Computed values

At the r2SCAN+rVV10 level, triclinic Al3 Bi2 F17 Na2 in P-1, no. 2 (no spin) shows a ρ of 4.92 g/cc and a cohesive energy of 4.72 eV per atom.
At the r²SCAN level, cubic Cs1 F6 Hg2 K1 in Fm-3m, no. 225 shows a ρ of 6.04 g/cc, an energy above the convex hull of competing phases of 28 meV/atom and a cohesive energy of 2.93 eV per atom.
At the r2SCAN+rVV10 level, TiCoRhSi in F-43m shows a ρ of 7.72 g/cc, an energy above the convex hull of competing phases of 41 meV/atom, a cohesive energy of 5.93 eV per atom and a density of states at the Fermi level of 0.11 per eV per atom.
According to r2SCAN+U, tetragonal F6 In1 Na1 Ni1 in P4₂nm, no. 102 has a ρ of 4.43 g/cc and an energy above the convex hull of competing phases of 4 meV/atom.
According to GGA-PBE, tetragonal Au1 Te2 Tl1 in P4/mbm, no. 127 has a ρ of 8.04 g/cc, an energy above the convex hull of competing phases of -3 meV/atom, a cohesive energy of 2.65 eV per atom and a density of states at the Fermi level of 0.03 per eV per atom.
According to r²SCAN, orthorhombic La1 O6 Sc2 Y1 in Pmc2₁, no. 26 has a ρ of 5.37 g/cc, an energy above the convex hull of competing phases of 18 meV/atom and a cohesive energy of 7.15 eV per atom.
At the r2SCAN+rVV10 level, rhombohedral Ag1 Bi1 C2 O6 in R-3, no. 148 shows a ρ of 5.66 g/cc, an energy above the convex hull of competing phases of 20 meV/atom and a cohesive energy of 5.08 eV per atom.
According to r²SCAN, hexagonal Be1 N1 Na1 in P6₃/mmc, no. 194 has a ρ of 2.57 g/cc, an energy above the convex hull of competing phases of 74 meV/atom and a cohesive energy of 3.89 eV per atom.
At the GGA-PBE level, tetragonal Al2 Ga1 Os1 in P4₂/mnm, no. 136 shows a ρ of 7.22 g/cc and a cohesive energy of 4.85 eV per atom.
At the GGA-PBE level, tetragonal Cs1 P1 Pd1 S4 in I4/mcm, no. 140 shows a ρ of 2.73 g/cc, an energy above the convex hull of competing phases of -60 meV/atom and a cohesive energy of 3.56 eV per atom.
According to r2SCAN+rVV10, tetragonal Ge2 Mn1 Na2 Se6 in I4/mcm, no. 140 has a ρ of 4.20 g/cc, an energy above the convex hull of competing phases of 6 meV/atom and a cohesive energy of 3.47 eV per atom. In experiments on Ge2 Mn1 Na2 Se6 (tetragonal), the density is 4.15 g/cm³ (153 K, calculated from X-ray cell).
According to r2SCAN+rVV10, monoclinic Ac1 Au1 N1 in P2₁/c, no. 14 has a ρ of 11.13 g/cc, an energy above the convex hull of competing phases of 95 meV/atom, a cohesive energy of 5.04 eV per atom and a density of states at the Fermi level of 0.03 per eV per atom.